Formula; Symmetry; Case; Theory; Result
NaFeS2; I-42d; -; DFT (r2SCAN); "highest magnetic moment on any atom 3.42 μ_B; magnetic polarization J 0.00 T; energy advantage of parallel spin alignment over the best alternative arrangement -503 meV per magnetic atom"
AlLu2N5W; P4/nmm; no spin; DFT (r2SCAN); computed lowest direct bandgap 1.11 eV
Fe4Ir6Sn8Ta7Ti; P-42_1m; -; DFT (r2SCAN); "crystal density 12.73 g/cm³; energy relative to competing phases 41 meV/atom; cohesion energy 6.11 eV per atom; DOS at the Fermi level 0.19 per eV per atom"
Mg2Fe2Tc2O9; P-3c1; (0001) surface; DFT (r2SCAN); ionisation energy 4.62 eV